Calculated properties

crystal & symmetry & system & functional & remark & result \\
\hline
orthorhombic Nb4TiHf2N7 & Imm2 & +2.25% shear strain between [100] and [001] & DFT (PBEsol) & - & density of states N(E) averaged over approximately EF ± 0.4 eV 0.417 states/eV per atom; energy difference ΔE with respect to the unstrained lattice 4.244 meV atom⁻¹; shearing stress 5.704 GPa \\
orthorhombic WV2TaO8 & Cmm2 & on the lattice of TaNb2WO8 & DFT (PBE) & - & density of states N(E) averaged over approximately EF ± 0.4 eV 0.409 states/eV per atom; spin polarization near the Fermi level 32.82 %; largest local magnetic moment (spin contribution) 1.657 μB \\
rhombohedral Ta2SSe3 & R3m & +1.5% biaxial strain in the (0001) plane & PBE+D3(BJ) & doubtful & density of states N(E) averaged over approximately EF ± 0.4 eV 0.613 states/eV per atom \\
trigonal TaSiC2 & P3m1 & - & r2SCAN meta-GGA & - & density of states N(E) averaged over approximately EF ± 0.4 eV 0.214 states/eV per atom \\